{"formula": "MoO2I2(a) → MoOI2(a) + O(a) on the Mo(321) surface with a preadsorbed boron density of 16.2 atoms/nm²", "case": "simulation cell of 1.11 nm² in the surface plane", "xc": "harmonic transition-state theory on RPBE//rev-vdW-DF2", "remark": "the saddle has no imaginary mode on a rigid slab; the surface itself rearranges; the search may have missed a lower arrangement of the layer; may be too fast, as any rise to the separated fragments isn't counted", "common logarithm of the reaction probability per molecule striking the surface from the gas at 300 °C": -0.4}
{"formula": "reaction Zn(C2H5)2* → Zn(C2H5)* + C2H5* on Ir(111) precovered with 3.1 acac per nm²", "case": "1.61 nm² cell, acac: acetylacetonate", "xc": "harmonic transition-state theory on r2SCAN+rVV10//rev-vdW-DF2", "remark": "the same calculation in rev-vdW-DF2 missed its lab check on clean surfaces' barriers; the layer has a lower arrangement that the search missed; the layer rearranges into a higher form than its reference, and a lower one may exist; the search may have missed a lower arrangement of the layer; getting through the layer probably has a higher barrier; may be too fast, as any rise to the separated fragments isn't counted", "log10 of the unblocked reaction probability per gas-surface encounter at 300 °C (no blocking by the layer)": -3.1}
{"formula": "reaction Ru(dmpd)2* → Ru(dmpd)* + dmpd* on Ru(0001) precovered with 3.8 NH per nm²", "case": "1.59 nm² cell, dmpd: 2,4-dimethylpentadienyl", "xc": "harmonic transition-state theory on optB88-vdW//rev-vdW-DF2", "remark": "the same calculation in rev-vdW-DF2 missed its lab check on clean surfaces' barriers; the path may rise further; any barrier to entering the layer is left out; only an estimate, as no saddle converged; may be too fast, as any rise to the separated fragments isn't counted", "log10 of the unblocked reaction probability per gas-surface encounter at 300 °C (no blocking by the layer)": -2.0}
{"formula": "(CH3)2NNH2(a) → CH3N(CH2)NH2(a) + H(a) on the Rh(111) surface with a preadsorbed fluorine density of 9.9 atoms/nm²", "case": "simulation cell of 1.01 nm² in the surface plane", "xc": "harmonic transition-state theory on r2SCAN+rVV10//rev-vdW-DF2", "remark": "the same calculation in rev-vdW-DF2 missed its lab check on clean surfaces' barriers; any barrier to entering the layer is left out; the slab's lower magnetic state isn't used; may be too fast, as any rise to the separated fragments isn't counted", "log10 of the unblocked reaction probability per gas-surface encounter at 300 °C (no blocking by the layer)": 0.0}